1. Sn5Ge4Si in Imm2: r2SCAN longest distance from Sn to its first shell of neighbours 2.778 Å
2. SnPb3F4Br4 in Cm, +0.8% uniaxial strain along [010]: rVV10 longest distance from Sn to its first shell of neighbours 2.353 Å, mean transverse strain -0.282 %
3. ordered Si0.5Ge0.125Sn0.375 in P2, ε_[001] = -1.2%, uniaxial: r2SCAN longest distance from Sn to its first shell of neighbours 2.725 Å, mean transverse strain 0.350 %
4. SnSi2Ge3 in Cm, +1% biaxial strain in the (001) plane: r2SCAN longest distance from Sn to its first shell of neighbours 2.661 Å, strain normal to the (001) plane -0.579 %
5. herzenbergite (SSn), P = 4.5 GPa: r2SCAN longest distance from Sn to its first shell of neighbours 2.635 Å, change in volume -11.46 %
6. Ca2SnSe2S in Imm2: r2SCAN longest distance from Sn to its first shell of neighbours 3.031 Å
7. C2Ge2Pb3Sn in Pmm2, (001) plane strained biaxially by +0.8%: r2SCAN longest distance from Sn to its first shell of neighbours 2.282 Å, strain normal to the (001) plane -0.814 %
8. Ag10InSn in C2/m, (001) plane strained biaxially by -1.5%: r2SCAN longest distance from Sn to its first shell of neighbours 2.970 Å, strain normal to the (001) plane 2.476 %
9. MgSnO3 in P21/m, -2.4% uniaxial strain along [010]: HSE06 longest distance from Sn to its first shell of neighbours 2.145 Å, mean transverse strain 0.646 %
10. O2SSeSnSr2 in Cm, (100) plane strained biaxially by -0.5%: r2SCAN longest distance from Sn to its first shell of neighbours 1.986 Å, strain normal to the (100) plane 0.310 %